compound; case; theory; remark; stable charge state at the VBM of amorphous InGaZnO4 [e]; q at EF = E_CBM of amorphous InGaZnO4 [e]
V_O + NH complex near the a-SiO2/a-InGaZnO4 interface; 5.6 Å into the amorphous SiO2 from interface 1; HSE; "one site in one model; shallow levels aren't counted"; 2; 0.00
Cu_Ga near the a-Al2O3/a-InGaZnO4 interface; 1.9 Å into the amorphous InGaZnO4 from interface 1; TASK; "one site in one model; shallow levels aren't counted; includes a wider rearrangement of the stack; its depth differs with its charge"; 2; -1